Simulation summary

[DFT-r2SCAN] ScGa3Al2 (P-3m1): E_hull (compound itself excluded from the hull) = 60 meV atom⁻¹
[DFT-r2SCAN] PbGeO4 (I41/a) (remark: with spin-orbit coupling): E_hull (compound itself excluded from the hull) = 81 meV atom⁻¹
[r2SCAN+rVV10] ZnIn2SiP4 (I-42m): E_hull (compound itself excluded from the hull) = 32 meV atom⁻¹
[DFT-r2SCAN] TlBaBiTeO6 (P4/nmm): E_hull (compound itself excluded from the hull) = 6 meV atom⁻¹
[DFT-r2SCAN] Dy2Ru2BeSi3 (Amm2): E_hull (compound itself excluded from the hull) = 53 meV atom⁻¹, density of states at the Fermi level = 0.60 per eV per atom
[DFT-r2SCAN] Ca2Pd5O12 (P-1): E_hull (compound itself excluded from the hull) = 44 meV atom⁻¹, cohesive energy of the solid = 4.18 eV per atom
[r2SCAN+rVV10] Ca2Sc2O5 (R-3m): E_hull (compound itself excluded from the hull) = 137 meV atom⁻¹
[DFT-r2SCAN] Nb4O9(O2) (P1): E_hull (compound itself excluded from the hull) = 108 meV atom⁻¹
[DFT-r2SCAN] Sc5Zr11HgB30Bi (P3m1): E_hull (compound itself excluded from the hull) = 33 meV atom⁻¹, density of states at the Fermi level = 0.20 per eV per atom
[r2SCAN+U+rVV10] NiVTcO7 (P-3): E_hull (compound itself excluded from the hull) = 22 meV atom⁻¹
[DFT-r2SCAN] KLa2Au4 (I4/mmm) (remark: with spin-orbit coupling): E_hull (compound itself excluded from the hull) = 69 meV atom⁻¹
[HSEsol] Ba24In15BiP32 (P1) (remark: with spin-orbit coupling): E_hull (compound itself excluded from the hull) = 23 meV atom⁻¹
[r2SCAN+rVV10] Au5RuSb5BrF36 (P-1) (remark: with spin-orbit coupling): E_hull (compound itself excluded from the hull) = 86 meV atom⁻¹
[DFT-r2SCAN] IrSiSe (P21/c): E_hull (compound itself excluded from the hull) = -30 meV atom⁻¹
[r2SCAN+D4] Bi2CdZnO4Cl2 (Pm): E_hull (compound itself excluded from the hull) = 51 meV atom⁻¹
[DFT-r2SCAN] CoNiBeSi (P4/nmm): E_hull (compound itself excluded from the hull) = 2 meV atom⁻¹, density of states at the Fermi level = 0.33 per eV per atom
[DFT-r2SCAN] Sc6B8NF (P3m1): E_hull (compound itself excluded from the hull) = 23 meV atom⁻¹
[DFT-r2SCAN] NaCu2Ta4O12 (Immm): E_hull (compound itself excluded from the hull) = 36 meV atom⁻¹, density of states at the Fermi level = 0.26 per eV per atom
[DFT-r2SCAN] CeTi14Sn4TcO40 (P-1): E_hull (compound itself excluded from the hull) = 49 meV atom⁻¹
[DFT-r2SCAN] Nb7Ir22Zn7 (C2/m): E_hull (compound itself excluded from the hull) = 38 meV atom⁻¹, cohesive energy of the solid = 6.44 eV per atom, density of states at the Fermi level = 0.30 per eV per atom
[r2SCAN+rVV10] RbKPbSnBr2Cl4 (P-1): E_hull (compound itself excluded from the hull) = 42 meV atom⁻¹
[r2SCAN+rVV10] Ba3Zr2S7 (Cmcm): E_hull (compound itself excluded from the hull) = 54 meV atom⁻¹
[r2SCAN+rVV10] Zn5S3F4 (C2221): E_hull (compound itself excluded from the hull) = 43 meV atom⁻¹, cohesive energy of the solid = 3.52 eV per atom
[DFT-r2SCAN] V14N15 (R-3m): E_hull (compound itself excluded from the hull) = 58 meV atom⁻¹, density of states at the Fermi level = 0.25 per eV per atom